Computed values

Pb in place of Ge or Si at the interface of Si0.5Ge0.5 on Si(110) (1.19×10¹⁴ per cm²) was studied in HSE (remark: the alloy is an ordered stand-in), where its dopant segregation energy (interface minus Si bulk) equals -0.01 eV, its segregation energy from bulk Si₀.₅Ge₀.₅ equals -0.02 eV, its dopant energy difference (Si₀.₅Ge₀.₅ interior minus Si interior) equals 0.01 eV and its band offset shift (Si₀.₅Ge₀.₅ − Si) equals -0.01 eV.
S in place of Si at the interface of SiO2 on Si(110), abrupt model (1.59×10¹⁴ per cm²) was studied in HSE (remark: another sort of site lies lower; an idealized interface; this method failed its lab check), where its dopant segregation energy (interface minus Si bulk) equals -2.07 eV and its dopant-induced potential step at the SiO₂/Si interface (positive when SiO₂ bands rise relative to Si) equals -0.54 eV.
As in place of Si at the interface of C54-TiSi2(010) on Si(001) (0.67×10¹⁴ per cm²) was studied in r²SCAN (remark: the contact is strongly strained; an idealized interface; this method failed its lab check), where its dopant segregation energy (interface minus Si bulk) equals -0.90 eV and its impurity segregation energy at the interface with respect to bulk TiSi₂ (C54) equals -0.23 eV.
Within HSE, TiSi(001)/Si(111) contact with Se dopant atoms on interfacial Si sites (impurity sheet density 1.95×10¹⁴ cm⁻²) (remark: the contact is strongly strained; a lone dopant may differ; an idealized interface; the same calculation in r2SCAN failed its lab check) is found to have a dopant segregation energy (interface minus Si bulk) of -1.80 eV, a segregation energy from bulk TiSi of -1.04 eV and a dopant energy difference (TiSi interior minus Si interior) of -0.76 eV.
Within HSE, substitutional Sb on the Si site at the TiC(111)/4H-SiC(0001̄) interface (impurity sheet density 3.05×10¹⁴ cm⁻²) (remark: a nearly equal site gives another shift; an idealized interface; the same calculation in r2SCAN failed its lab check on Si and Ge) is found to have an interface segregation energy relative to bulk 4H-SiC of -0.14 eV.
Within HSE, TiSi(101)/Si(001) contact with As dopant atoms on interfacial Si sites (impurity sheet density 1.69×10¹⁴ cm⁻²) (remark: a nearly equal site gives another shift; an idealized interface; the same calculation in r2SCAN failed its lab check) is found to have a dopant segregation energy (interface minus Si bulk) of -0.83 eV, a segregation energy from bulk TiSi of -0.39 eV, a dopant energy difference (TiSi interior minus Si interior) of -0.44 eV and an n-SBH shift relative to the undoped interface of -0.37 eV.
Within r²SCAN, B in place of Si at the interface of CoSi(001) on Si(001) (0.67×10¹⁴ per cm²) (remark: the contact is strongly strained; the reference site may not be converged; an idealized interface; this method failed its lab check) is found to have a dopant segregation energy (interface minus Si bulk) of -0.71 eV and a segregation energy from bulk CoSi of -1.18 eV.
Within r²SCAN, Ga in place of Si at the interface of CoSi2(001) on Si(001), with half a plane of Co (1.69×10¹⁴ per cm²) (remark: the contact is strongly strained; an idealized interface; this method failed its lab check) is found to have a dopant segregation energy (interface minus Si bulk) of -0.69 eV, a segregation energy from bulk CoSi₂ of -0.56 eV and a dopant energy difference (CoSi₂ interior minus Si interior) of -0.12 eV.
Ge_Ga at the Pd(001)/GaN(0001) interface (impurity sheet density 1.42×10¹⁴ cm⁻²) was studied in HSE (remark: the reference site may not be converged; a lone dopant may differ; an idealized interface; the same calculation in r2SCAN failed its lab check on Si and Ge), where its segregation energy from bulk GaN equals -1.73 eV.
Within HSE, Sb in place of As or P at the interface of In0.5Al0.5As on InP(001) (1.43×10¹⁴ per cm²) is found to have a segregation energy from bulk InP of -0.03 eV, a segregation energy from bulk In₀.₅Al₀.₅As of -0.05 eV, a partition energy in In₀.₅Al₀.₅As relative to InP of 0.03 eV and a band offset shift (In₀.₅Al₀.₅As − InP) of -0.01 eV.
Within r²SCAN, Er₃Si₅(0001)/Si(111) contact with Al dopant atoms on interfacial Si sites (impurity sheet density 1.3×10¹⁴ cm⁻²) (remark: the reference site may not be converged; an idealized interface; this method failed its lab check) is found to have a dopant segregation energy (interface minus Si bulk) of -0.94 eV, a segregation energy from bulk Er₃Si₅ of 0.05 eV and a dopant energy difference (Er₃Si₅ interior minus Si interior) of -0.99 eV.
Al in place of Si at the interface of MoSi2(110) on Si(001) (1.12×10¹⁴ per cm²) was studied in HSE (remark: an idealized interface; the same calculation in r2SCAN failed its lab check), where its dopant segregation energy (interface minus Si bulk) equals -1.69 eV, its segregation energy from bulk MoSi₂ equals -0.47 eV, its dopant energy difference (MoSi₂ interior minus Si interior) equals -1.22 eV and its n-SBH shift relative to the undoped interface equals -0.03 eV.